We ran r2SCAN+rVV10 on K3AuBi2 (C2/c) and found that its electrons per atom (filled shells, K 3p) is 6.0, its band centre from the valence band top (filled shells, K 3p) is -15.30 eV, its electrons per atom (filled shells, Au 5d) is 9.8, its band centre from the valence band top (filled shells, Au 5d) is -4.22 eV, its electrons per atom (filled shells, Bi 6s) is 1.8 and its band centre from the valence band top (filled shells, Bi 6s) is -10.52 eV. We ran r2SCAN+rVV10 on Sb3O2F5 (P2/c) and found that its electrons per atom (filled shells, Sb 5s) is 1.6, its band centre from the valence band top (filled shells, Sb 5s) is -5.42 eV, its electrons per atom (filled shells, Sb 5p) is 1.3, its band centre from the valence band top (filled shells, Sb 5p) is -3.51 eV, its electrons per atom (filled shells, O 2p) is 5.0 and its band centre from the valence band top (filled shells, O 2p) is -3.03 eV. When triclinic C9H8MnO8 (P-1) is calculated with r2SCAN+rVV10, the electrons per atom (filled shells, Mn 3d) is 5.2, the band centre from the valence band top (filled shells, Mn 3d) is -1.59 eV, the electrons per atom (filled shells, H 1s) is 0.5, the band centre from the valence band top (filled shells, H 1s) is -7.75 eV, the electrons per atom (filled shells, C 2p) is 2.4 and the band centre from the valence band top (filled shells, C 2p) is -6.03 eV. We ran r2SCAN on Na3YSc2S6 (C2/m) and found that its electrons per atom (filled shells, Y 4d) is 1.8, its electrons per atom (filled shells, Sc 3d) is 1.6, its electrons per atom (filled shells, S 3p) is 5.0 and its band centre from the valence band top (filled shells, S 3p) is -1.80 eV.